Calculated properties

Ba6Ru2NH12F (P4/mnc)
functional: Meep, on r2SCAN with the gap of HSE06
extinction ratio of the wire grid at 193 nm: 29.7 dB
transmittance of the wire-grid polariser at a wavelength of 193 nm: 28 %

Ti2MnO5 (P-1)
functional: Meep, on r2SCAN+U with the gap of HSE06
extinction ratio of the wire grid at 193 nm: 44.3 dB
transmittance of the wire-grid polariser at a wavelength of 193 nm: 27 %

ScGdS3 (Pnma)
functional: Meep, on r2SCAN with the gap of HSE06
extinction ratio of the wire grid at 193 nm: 31.7 dB
transmittance of the wire-grid polariser at a wavelength of 193 nm: 26 %

antimony chloride oxide (SbOCl) (P2_1/c)
functional: Meep, on r2SCAN+rVV10 with the gap of HSE06
extinction ratio of the wire grid at 193 nm: 33.6 dB
transmittance of the wire-grid polariser at a wavelength of 193 nm: 26 %

SnIn4ZnN6 (P2_1)
functional: Meep, on r2SCAN+rVV10 with the gap of HSE06
extinction ratio of the wire grid at 193 nm: 48.5 dB
transmittance of the wire-grid polariser at a wavelength of 193 nm: 28 %

Bi2CaO4 (Pbam)
functional: Meep, on r2SCAN+rVV10 with the gap of HSE06
extinction ratio of the wire grid at 193 nm: 46.2 dB
transmittance of the wire-grid polariser at a wavelength of 193 nm: 27 %

Pt3Pd3Mo (P6_3/m)
functional: Meep, on r2SCAN
extinction ratio of the wire grid at 193 nm: 11.7 dB
transmittance of the wire-grid polariser at a wavelength of 193 nm: 26 %

W4MgO12 (P1)
functional: Meep, on r2SCAN+U with the gap of HSE06
extinction ratio of the wire grid at 193 nm: 14.2 dB
transmittance of the wire-grid polariser at a wavelength of 193 nm: 25 %

InBiS2 (P6_3/mcm)
functional: Meep, on r2SCAN+rVV10
extinction ratio of the wire grid at 193 nm: 25.0 dB
transmittance of the wire-grid polariser at a wavelength of 193 nm: 28 %

SrSbO2I (Cmcm)
functional: Meep, on r2SCAN+rVV10 with the gap of HSE06
extinction ratio of the wire grid at 193 nm: 37.0 dB
transmittance of the wire-grid polariser at a wavelength of 193 nm: 22 %

GaBa3N3H2 (P2_1)
functional: Meep, on r2SCAN with the gap of HSE06
extinction ratio of the wire grid at 193 nm: 35.0 dB
transmittance of the wire-grid polariser at a wavelength of 193 nm: 27 %

briartite (FeCu2GeS4), gap: HSE06, wavelength: 193, period: 100, width: 30, height: 150
functional: Meep, on r2SCAN+U with the gap of HSE06
extinction ratio of the wire grid at 193 nm: 36.4 dB
transmittance of the wire-grid polariser at a wavelength of 193 nm: 24 %

Sb3AsO6 (P21), gap: G0W0, wavelength: 193, period: 100, width: 30, height: 150
functional: Meep, on r2SCAN+rVV10 with the gap of G₀W₀@r2SCAN
extinction ratio of the wire grid at 193 nm: 37.3 dB
transmittance of the wire-grid polariser at a wavelength of 193 nm: 22 %

Pd5Au2O8 (P-1)
functional: Meep, on r2SCAN with the gap of HSE06
extinction ratio of the wire grid at 193 nm: 35.9 dB
transmittance of the wire-grid polariser at a wavelength of 193 nm: 25 %

RuCoSi2 (P2_1), gap: own, wavelength: 193, period: 100, width: 30, height: 150
functional: Meep, on r2SCAN
extinction ratio of the wire grid at 193 nm: 28.8 dB
transmittance of the wire-grid polariser at a wavelength of 193 nm: 30 %

SrBi2O4 (C2/m)
functional: Meep, on r2SCAN with the gap of HSE06
extinction ratio of the wire grid at 193 nm: 53.7 dB
transmittance of the wire-grid polariser at a wavelength of 193 nm: 27 %

BiDy2PrCs4SeS7 (R3m)
functional: Meep, on r2SCAN with the gap of HSE06
extinction ratio of the wire grid at 193 nm: 46.0 dB
transmittance of the wire-grid polariser at a wavelength of 193 nm: 28 %

Zn8MgCa5O2N8 (R-3m)
functional: Meep, on r2SCAN with the gap of HSE06
extinction ratio of the wire grid at 193 nm: 40.1 dB

BiGeSbO5 (Cc)
functional: Meep, on r2SCAN+rVV10 with the gap of HSE06
extinction ratio of the wire grid at 193 nm: 37.1 dB
transmittance of the wire-grid polariser at a wavelength of 193 nm: 21 %

stibiotantalite (TaSbO4), gap: G0W0, wavelength: 193, period: 100, width: 30, height: 150
functional: Meep, on r2SCAN+rVV10 with the gap of G₀W₀@r2SCAN
extinction ratio of the wire grid at 193 nm: 36.7 dB
transmittance of the wire-grid polariser at a wavelength of 193 nm: 20 %

Ba3Sr2Ge2N6 (C2/c)
functional: Meep, on r2SCAN with the gap of HSE06
extinction ratio of the wire grid at 193 nm: 55.4 dB
transmittance of the wire-grid polariser at a wavelength of 193 nm: 28 %

vacancy-ordered double perovskite dicesium tin hexaiodide, gap: G0W0, wavelength: 193, period: 100, width: 30, height: 150
functional: Meep, on r2SCAN with the gap of G₀W₀@r2SCAN
extinction ratio of the wire grid at 193 nm: 18.2 dB
transmittance of the wire-grid polariser at a wavelength of 193 nm: 39 %

Ni4MgDyH6 (F-43m)
functional: Meep, on r2SCAN
extinction ratio of the wire grid at 193 nm: 23.3 dB
transmittance of the wire-grid polariser at a wavelength of 193 nm: 28 %

Au2MgO3 (P6_322)
functional: Meep, on r2SCAN with the gap of HSE06
extinction ratio of the wire grid at 193 nm: 19.0 dB
transmittance of the wire-grid polariser at a wavelength of 193 nm: 28 %